Calculated properties

crystal & symmetry & system & theory & remark & result \\
\hline
CoAlSi & F-43m & - & LDA & without LO-TO splitting & highest phonon wavenumber at q = 0 (without LO–TO splitting) 340 cm-1 \\
tetragonal Pt$_8$Ag & #139 & - & r²SCAN & - & average volume per atom 15.4 Å³ per atom \\
trigonal ordered CdS$_{0.75}$Te$_{0.25}$ & #156 & - & HSE06 & - & theoretical energy band gap 0.74 eV \\
Ba3CuN2O & P4/mmm & - & LDA+U & doubtful: a missing or small moment may come from starting with too little spin, or none & average DOS within approximately ±0.2 eV of the Fermi level 0.456 states/eV per atom \\
tetragonal VPd & #129 & in the unit cell of TaPd & PBEsol & - & average DOS within approximately ±0.2 eV of the Fermi level 1.170 states/eV per atom; isotropically averaged Drude plasma energy 4.260 eV; in-plane Drude plasma frequency 4.769 eV; intraband plasma energy for polarisation parallel to the c axis 2.989 eV; ρ$_{0λ}$ averaged over transport directions 9.832 10⁻¹⁶ Ω m²; product of resistivity and electron mean free path in the ab plane 7.764 10⁻¹⁶ Ω m² \\
cubic CoIr$_7$ & #225 & - & PBEsol & - & average volume per atom 13.7 Å³ per atom \\
rhombohedral ordered CaS$_{0.5}$Se$_{0.5}$ & #166 & +1.5% strain applied along the [0001] axis & MS-PBEl & - & average volume per atom 25.7 Å³ per atom \\
orthorhombic Cs$_2$HgClBr$_3$ & #71 & biaxially strained by +1% in the (100) plane & DD-r2SCANH & - & theoretical lowest direct bandgap 4.322 eV \\
rhombohedral ordered MoS$_{0.5}$SeTe$_{0.5}$ & #160 & biaxially strained by +2.4% in the (0001) plane & r2SCAN+D3(BJ) & - & E(ε) − E(0) 15.60 meV atom⁻¹; average in-plane stress (tensile positive) 4.836 GPa \\
Al2B3N4P & Imm2 & - & r²SCAN & doubtful & electron effective mass 0.50 m_e \\
cubic MgYAu$_2$ & #225 & - & PBEsol & doubtful: two programs disagree under PBEsol & resistivity ρ at 300 K 16.6 μΩ cm \\
tetragonal LuScCu$_2$O$_2$S$_2$ & #99 & - & r²SCAN & - & average volume per atom 14.1 Å³ per atom \\
tetragonal SrMg$_2$NSb & #123 & - & PBE0-1/3 & doubtful: it includes the strain energy of another functional's geometry & energy relative to the composition-weighted average of Sr$_3$NSb and Mg$_3$NSb in their Pm-3m forms 130.5 meV atom⁻¹ \\
triclinic ZnAlGaSe$_3$Te & #1 & - & PBEsol & - & average volume per atom 25.2 Å³ per atom \\
rhombohedral BeCd$_2$Zn$_2$Te$_5$ & #160 & - & PET-OMat-S (machine-learned potential) & - & minimum optical phonon frequency ω$_{min}$ at the Γ point (imaginary modes negative) 24.35 cm-1 \\
orthorhombic MgZnGeO$_4$ & #74 & - & PBEsol & - & heat of formation -1.98 eV per atom \\